Simulation summary

At the r2SCAN+rVV10 level, the (010) surface of Ti₄CoAl₃ [Cm] (4.5 Å film) shows a net magnetization of 0.58 μB/atom.